DFT results

HSE06 gives NbWGeC3 (P3m1) a bulk modulus of 221 GPa.

r2SCAN gives Sn2Ge4SiC (Fmm2) a lowest optical phonon at the zone centre (negative if imaginary) of 82.96 cm⁻¹.